First-principles data

## tetragonal AgCuCdSiTe4 (I-4)
LDA results
calculated E_gap: 0.27 eV

## rhombohedral CaAg4Sb2 (R-3m)
HSE06 results
calculated E_gap: 0.00 eV

## trigonal Co2AlSi2 (P-3m1), under biaxial strain of +0.75% in the (10-10) plane
HSE12s results
calculated E_gap: 0.00 eV

## tetragonal BaGa4 (I4/mmm)
LDA results
calculated E_gap: 0.00 eV

## tetragonal Cu2ZnGeTe4 (I-4), under biaxial strain of -0.5% in the (001) plane
HSE06 results
calculated E_gap: 0.72 eV

## rhombohedral ScLiSSe (R3m)
r²SCAN-L results
calculated E_gap: 1.68 eV

## tetragonal Cd4ZnGa (P4/mmm)
TM results
calculated E_gap: 0.00 eV

## orthorhombic ZnSb2 (Pna21)
PBEsol+D3(BJ) results
calculated E_gap: 0.64 eV

## rhombohedral GeSnO3 (R-3c)
HSE06 results
calculated E_gap: 3.34 eV

## hexagonal Y2CN2O2 (P63/mmc), +2.25% axial strain along [0001] at fixed cross-section
HSE06 results
calculated E_gap: 5.14 eV

## trigonal ordered Sn0.25Ge0.125Si0.625 (P3m1), +1.6% (0001) biaxial strain, out-of-plane dimension fixed
HISS+SOC results
remark: doubtful
calculated E_gap: 0.29 eV

## In3AlP2Sb2 (Pm)
HSE06 results
calculated E_gap: 0.60 eV

## monoclinic Cs2SrSn2Se2S2 (C2/m)
HSE06 results
calculated E_gap: 1.55 eV

## monoclinic CsKScBiTe4 (P2/m)
HSE06 results
calculated E_gap: 1.96 eV

## trigonal AlPSiSe (P3m1), cell parameters taken from AlAsSiSe
HSE06+D3(BJ) results
calculated E_gap: 1.44 eV

## tetragonal V2Ru3Zn (P4/mmm), -0.8% axial strain in the [001] direction
BEEF-vdW results
calculated E_gap: 0.00 eV

## Pt3Pd2Cu (P-3m1)
PBEsol results
calculated E_gap: 0.00 eV

## trigonal Al3NP2 (P3m1), at a pressure of 20 GPa
LDA results
calculated E_gap: 0.00 eV

## cubic Li2AgSn (F-43m)
vdW-DF2 results
calculated E_gap: 0.00 eV

## cubic CrPdFe4 (F-43m)
PBEsol results
remark: doubtful
calculated E_gap: 0.00 eV

## Al7As2Sb5 (R3m), -2% uniaxial strain along [11-20]
PBEsol results
calculated E_gap: 0.27 eV

## tetragonal KRbCa2AsSb (P4mm)
QSGW results
calculated E_gap: 2.65 eV

## tetragonal SrAg5Ga (I-4m2)
HSE06 results
calculated E_gap: 0.00 eV

## tetragonal ordered Hf1.5Ti0.5Pd (P4mm), -2.4% (001) biaxial strain, out-of-plane dimension fixed
LDA results
calculated E_gap: 0.00 eV

## orthorhombic CdPb2S3 (Immm), under biaxial strain of +0.8% in the (001) plane
HSE06 results
calculated E_gap: 1.17 eV

## cubic LiMoOsAl (F-43m), under biaxial strain of +1.2% in the (001) plane
PBEsol results
calculated E_gap: 0.00 eV

## rhombohedral Na2LiAc3Sb3H3 (R32)
PBEsol results
calculated E_gap: 0.73 eV

## orthorhombic TaWMo4 (Cmmm)
TM results
calculated E_gap: 0.00 eV

## tetragonal ZrNi2Si2 (I4/mmm), +1.5% axial strain along [001] at fixed cross-section
HSE06 results
calculated E_gap: 0.00 eV

## Sc4PdNi2Cu (R-3m), -0.5% biaxial strain in the (10-10) plane
HSE06 results
calculated E_gap: 0.00 eV

## orthorhombic Y2Se3 (Fddd)
DD-RSH-CAM results
calculated E_gap: 2.58 eV

## SnTe (P42/mmc), on the lattice of PtTe
r2SCAN results
calculated E_gap: 0.00 eV
experimental value: unstrained SnTe (NaCl type, Fm-3m): band gap 0.18 eV (at L)